HfO2 (space group Pca21), C on O's site next to Si on Hf's site, charge +1, spin 1/2, on the O site with 4 Hf at a mean 2.18 Å, about C1 symmetry, nucleus: Hf with 7 O at 2.01 to 2.36 Å, 3.23 Å from the atom with the most spin by HSE06 hybrid DFT (remark: the electron may be partly the host's own; the isotropic part lacks core polarization) → isotropic ¹⁷⁷Hf hyperfine coupling a 13.5 MHz, axial ¹⁷⁷Hf hyperfine coupling b (A∥ = a + 2b) 1.75 MHz